We ran r2SCAN on an isolated 0.68 nm thick (110) slab of WSi2 (I4/mmm, tetragonal) (3 layers of atoms, upper face decorated with ordered fluorine adatoms (5.6 nm⁻²), J ∥ [1-1-1], T = 300 K, decomposed by projected weight in spheres around the atoms) (remark: magnetic here, unlike the bulk, perhaps spuriously) and found that its share of the ballistic conductance (on the adsorbed F) is 4.4 %, its share of the ballistic conductance (layer 1 from the top, W/Si) is 35.2 %, its share of the ballistic conductance (layer 2 from the top, W/Si) is 11.1 % and its share of the ballistic conductance (layer 3 from the top, W/Si) is 49.4 %.